First-principles data

According to DFT-PBEsol, VH (space group Cccm) has a cell volume per atom of 8 Å³ per atom.